- IrPtCuAl [Pmmm]: OFR2 DOS near EF (about ±0.2 eV) 0.412 states/eV per atom, mean magnitude of the group velocity on the Fermi surface 4.114 10⁵ m/s
- lanthanum bismuth arsenide (La3BiAs2) [Immm]: rev-vdW-DF2 DOS near EF (about ±0.2 eV) 0.155 states/eV per atom
- YHfP2 [R-3m]: DFT-PBEsol DOS near EF (about ±0.2 eV) 0.349 states/eV per atom, mean magnitude of the group velocity on the Fermi surface 6.897 10⁵ m/s, Hill shear modulus 76.38 GPa, Young's modulus (Voigt–Reuss–Hill average) 189.3 GPa, c11 217.1 GPa, c12 58.66 GPa
- Ca-Ag compound Ca2Ag [I4/mcm]: DFT-HSE06 DOS near EF (about ±0.2 eV) 0.629 states/eV per atom, Hill shear modulus 13.81 GPa, Young's modulus (Voigt–Reuss–Hill average) 35.47 GPa, c11 47.07 GPa, c12 19.41 GPa, c13 17.33 GPa
- zirconium niobium carbide (ZrNb2C2) [Immm]: DFT-HSE06 DOS near EF (about ±0.2 eV) 0.244 states/eV per atom
- Pd2NiAl3 [P4/mmm]: WC DOS near EF (about ±0.2 eV) 0.362 states/eV per atom
- barium silver gold phosphide (Ba2AgAuP2) [P-6m2]: r2SCAN+SOC (remark: doubtful: the average over energy may be far from the value at the Fermi level itself, and can even change the other way) DOS near EF (about ±0.2 eV) 0.030 states/eV per atom
- Zr2SSeTe2 [P3m1]: DFT (LDA) DOS near EF (about ±0.2 eV) 0.234 states/eV per atom